Crystal	Theory	Remark	Harmonic free energy of adsorption at 10 Pa (200 °C) [eV]	Harmonic free energy of adsorption at 10 Pa (300 °C) [eV]	Harmonic free energy of adsorption at 10 Pa (400 °C) [eV]
Al(CH3)I2_ads on molybdenum (110)	r2SCAN+rVV10//rev-vdW-DF2	the same calculation in rev-vdW-DF2 missed its lab check on binding energies; a bond is so stretched that an adsorbate may be little more than its pieces; a pose with a barely broken bond is lower; some starts fell apart, so it may be short-lived	-3.16	-2.88	-2.61